- tetragonal CdMgLi2P2 (space group P-4m2, No. 115): DFT (PBEsol) E_f -0.62 eV/atom
- Pb6SeSTe4 (space group C2/m): DFT (PBEsol) E_f -0.42 eV/atom
- hexagonal CuLuSi (space group P6_3/mmc, No. 194): DFT (PBEsol) E_f -0.68 eV/atom
- hexagonal CdRbSb (space group P6_3/mmc, No. 194): DFT (PBEsol) E_f -0.37 eV/atom